When an O vacancy near the interface of Al2O3 on cation-terminated In0.5Ga0.5As(001) (0.0 Å into the amorphous Al2O3 from interface 2, the lower cation-terminated (001) face of In0.5Ga0.5As against Al2O3, at a site bonded to 1 Al + 1 Ga + 1 In) is calculated with TASK (remark: one site in one model; one charge is only metastable; not converged with the cell's size; a lower structure may be missing; the same calculation in HSE06 missed its lab check), the thermodynamic charge transition level ε(+2/0) referenced to the In0.5Ga0.5As valence band maximum is 0.91 eV.